Ni2InAuSn2 (P-4m2, no. 115)
functional: BLYP
volume: 21.0 Å³/atom